{"formula": "amorphous multicomponent oxide with In, Ga and Zn cations in a mole ratio of 1:4:1", "case": "O atom (bonded to 4 Ga; 3.45 Å from the defect) at interstitial H (charge -1; as a hydroxyl; nearest metals Ga at 2.4 Å, Ga at 2.6 Å, Zn at 2.7 Å, Ga at 2.8 Å and In at 3.0 Å)", "xc": "LAK on r2SCAN geometries", "remark": "such values missed their lab check; a learned potential made the glass; it may ionize in a larger cell; metals trap two of the electrons, and in HSE06 such forms are almost never as stable as charge +1", "nuclear quadrupole coupling constant C_Q of ¹⁷O [MHz]": 1.52}
{"formula": "Ru(0001) with no preadsorbed species", "case": "band of the symmetric C-H stretch of CH2 bonded to C and Ru (one mode per cell) at the reacting site after the step Pt(MeCp)Me3 → C9H15Pt* + H* (Pt(MeCp)Me3 dissociates at a C-H bond of the ring's methyl), simulation cell of 1.0 nm²", "xc": "r2SCAN+rVV10", "remark": "such values missed their lab check in r2SCAN+rVV10; the product may have lower forms", "band position (harmonic approximation) [cm-1]": 3042, "anharmonic wavenumber estimated from a Morse potential [cm-1]": 2909, "harmonic freq. (deuterated, H → D) [cm-1]": 2208}